DFT-r2SCAN predicts that the (001) surface of W₂Pt₄Ni₃ in #12 (film thickness 15.1 Å) has a mean nearest-neighbour distance of 2.565 Å, a distance between the top and bottom atomic planes of the slab of 14.01 Å and a separation of the closest pair of atoms of 2.476 Å.
DFT-r2SCAN predicts that the (100) surface of MgLaSn in #129 (film thickness 13.8 Å) has a mean nearest-neighbour distance of 3.059 Å, a distance between the top and bottom atomic planes of the slab of 12.08 Å and a separation of the closest pair of atoms of 2.871 Å.
DFT-r2SCAN predicts that the (001) surface of Sc2IrO6 in P42/mnm (14.0 Å film) has a mean nearest-neighbour distance of 1.942 Å, a distance between the top and bottom atomic planes of the slab of 12.22 Å and a separation of the closest pair of atoms of 1.884 Å.
DFT-PBEsol gives the (100) surface of MgCe₂Cu₂ in #127 (film thickness 3.9 Å) a mean nearest-neighbour distance of 2.721 Å and a separation of the closest pair of atoms of 2.698 Å.
DFT-HSE06 predicts that the (100) surface of InAl4P4As in Imm2 (7.9 Å film) has a mean nearest-neighbour distance of 2.366 Å, a distance between the top and bottom atomic planes of the slab of 6.767 Å and a separation of the closest pair of atoms of 2.327 Å.
DFT-PBEsol predicts that the (010) surface of Sr₂GdO₄ in #55 (film thickness 15.1 Å) has a mean nearest-neighbour distance of 2.284 Å, a distance between the top and bottom atomic planes of the slab of 13.75 Å and a separation of the closest pair of atoms of 2.158 Å.
DFT-r2SCAN gives the (11-20) surface of BaSrAu4 in P6/mmm (7.1 Å film) a mean nearest-neighbour distance of 2.931 Å, a distance between the top and bottom atomic planes of the slab of 4.714 Å and a separation of the closest pair of atoms of 2.748 Å.
DFT-r2SCAN predicts that the (010) surface of Y6P5As in C2/m (6.0 Å film) has a mean nearest-neighbour distance of 2.800 Å, a distance between the top and bottom atomic planes of the slab of 4.114 Å and a separation of the closest pair of atoms of 2.743 Å.
DFT-r2SCAN gives the (110) surface of ScRu2Bi in Fm-3m (4.5 Å film) a mean nearest-neighbour distance of 2.561 Å, a distance between the top and bottom atomic planes of the slab of 3.178 Å and a separation of the closest pair of atoms of 2.465 Å.
DFT-r2SCAN predicts that the (100) surface of CuZrP₂ in #129 (film thickness 7.1 Å) has a mean nearest-neighbour distance of 2.437 Å, a distance between the top and bottom atomic planes of the slab of 5.565 Å and a separation of the closest pair of atoms of 2.283 Å.
DFT-r2SCAN gives the (112̄0) surface of YAuSi in #186 (film thickness 10.6 Å) a mean nearest-neighbour distance of 2.617 Å, a distance between the top and bottom atomic planes of the slab of 8.825 Å and a separation of the closest pair of atoms of 2.411 Å.
r2SCAN+D3(BJ) predicts that an atomically thin sheet of SnSSe in #186 (2-layer stack) has a mean nearest-neighbour distance of 2.627 Å, a distance between the outermost atomic planes of 9.191 Å and an average layer spacing d_avg of 6.150 Å.
DFT-r2SCAN predicts that the (001) surface of PtSbAs in #14 (film thickness 6.3 Å) has a mean nearest-neighbour distance of 2.518 Å, a distance between the top and bottom atomic planes of the slab of 4.510 Å and a separation of the closest pair of atoms of 2.447 Å.
DFT-r2SCAN gives the (101) surface of MoPt3Cu2 in P4/mmm (10.7 Å film) a mean nearest-neighbour distance of 2.572 Å, a distance between the top and bottom atomic planes of the slab of 10.44 Å and a separation of the closest pair of atoms of 2.448 Å.
DFT-PBEsol gives a (110)-oriented film of Ti₄IrCu (thickness ≈ 8 Å, Li substituted for the outermost Cu) a mean nearest-neighbour distance of 2.612 Å, a distance between the outermost atomic planes of 8.631 Å and a substituent–host NN distance in the slab of 2.947 Å.
DFT-HSE06 gives the (110) surface of Cs₂MnCl₆ in #225 (film thickness 7.2 Å) a mean nearest-neighbour distance of 2.555 Å, a distance between the top and bottom atomic planes of the slab of 6.647 Å and a separation of the closest pair of atoms of 2.257 Å.
DFT-r2SCAN gives the (010) surface of ScGaAl in #62 (film thickness 8.1 Å) a mean nearest-neighbour distance of 2.635 Å, a distance between the top and bottom atomic planes of the slab of 6.376 Å and a separation of the closest pair of atoms of 2.495 Å.
DFT-r2SCAN predicts that the (110) surface of RhPd₈ in #139 (film thickness 11.6 Å) has a mean nearest-neighbour distance of 2.722 Å, a distance between the top and bottom atomic planes of the slab of 9.644 Å and a separation of the closest pair of atoms of 2.706 Å.
DFT-r2SCAN gives the (101) surface of VMo4GeSi2 in I4/mcm (8.6 Å film) a mean nearest-neighbour distance of 2.520 Å, a distance between the top and bottom atomic planes of the slab of 7.392 Å and a separation of the closest pair of atoms of 2.389 Å.
DFT-r2SCAN predicts that the (112̄0) surface of CsReCl₆ in #148 (film thickness 4.7 Å) has a mean nearest-neighbour distance of 2.477 Å, a distance between the top and bottom atomic planes of the slab of 3.697 Å and a separation of the closest pair of atoms of 2.300 Å.
DFT-PBEsol gives a (100)-oriented film of ScAgGa (film thickness ca. 9 Å, Miller–Bravais indices {11-20} in the hexagonal parent, Au substitution at the outermost Ag positions) a mean nearest-neighbour distance of 2.686 Å, a distance between the outermost atomic planes of 6.984 Å and a substituent–host NN distance in the slab of 2.582 Å.
DFT-r2SCAN predicts that the (101̄0) surface of Sr₂Ni₄GeSi in #164 (film thickness 10.5 Å) has a mean nearest-neighbour distance of 2.476 Å, a distance between the top and bottom atomic planes of the slab of 9.236 Å and a separation of the closest pair of atoms of 2.302 Å.
DFT-HSE06 gives the (100) surface of SrZnOTe in #36 (film thickness 8.5 Å) a mean nearest-neighbour distance of 2.232 Å, a distance between the top and bottom atomic planes of the slab of 6.235 Å and a separation of the closest pair of atoms of 1.831 Å.
DFT-r2SCAN gives the (100) surface of YCo₄Sn₂Ge₄ in #121 (film thickness 9.8 Å) a mean nearest-neighbour distance of 2.383 Å, a distance between the top and bottom atomic planes of the slab of 8.809 Å and a separation of the closest pair of atoms of 2.249 Å.
DFT-r2SCAN predicts that the (110) surface of V₃Mo₂Ru in #123 (film thickness 6.4 Å) has a mean nearest-neighbour distance of 2.560 Å, a distance between the top and bottom atomic planes of the slab of 4.296 Å and a separation of the closest pair of atoms of 2.486 Å.
DFT-PBEsol gives the (001) surface of NiAu₂ in #12 (film thickness 6.7 Å) a mean nearest-neighbour distance of 2.550 Å, a distance between the top and bottom atomic planes of the slab of 5.228 Å and a separation of the closest pair of atoms of 2.437 Å.
DFT-r2SCAN gives the (112̄0) surface of CrRh₃ in #187 (film thickness 4.0 Å) a mean nearest-neighbour distance of 2.381 Å, a distance between the top and bottom atomic planes of the slab of 2.539 Å and a separation of the closest pair of atoms of 2.217 Å.
DFT-HSE06 gives the (100) surface of La₂Se₃ in #11 (film thickness 8.2 Å) a mean nearest-neighbour distance of 2.949 Å, a distance between the top and bottom atomic planes of the slab of 6.524 Å and a separation of the closest pair of atoms of 2.837 Å.
DFT-r2SCAN predicts that the (110) surface of Hf₃RuCu₂ in #123 (film thickness 9.1 Å) has a mean nearest-neighbour distance of 2.666 Å, a distance between the top and bottom atomic planes of the slab of 7.032 Å and a separation of the closest pair of atoms of 2.632 Å.
DFT-r2SCAN predicts that the (112̄0) surface of Y₃Sc₂ in #166 (film thickness 6.8 Å) has a mean nearest-neighbour distance of 3.272 Å, a distance between the top and bottom atomic planes of the slab of 5.320 Å and a separation of the closest pair of atoms of 3.145 Å.
DFT-HSE06 gives the (100) surface of Cd₄ZnS₄Te in #119 (film thickness 4.1 Å) a mean nearest-neighbour distance of 2.433 Å, a distance between the top and bottom atomic planes of the slab of 4.829 Å and a separation of the closest pair of atoms of 2.252 Å.
DFT-r2SCAN predicts that the (112̄0) surface of rhombohedral LaNiO₃ (film thickness 5.4 Å) has a mean nearest-neighbour distance of 1.971 Å, a distance between the top and bottom atomic planes of the slab of 4.709 Å and a separation of the closest pair of atoms of 1.838 Å.